First-principles data

compound & system & method & shortest Si–W interatomic distance [Å] & Bader-analysis charge state of the silicon solute (negative = electrons gained) [e] & grain boundary expansion relative to the clean boundary, measured along the boundary normal [Å] \\
\hline
silicon at a Σ19 [11̄0](116) symmetrical tilt grain boundary in body-centered cubic tungsten & substitutional (W replaced), solute loading 3.23 atoms per nm² & r²SCAN & 2.51 & -0.54 & -0.27 \\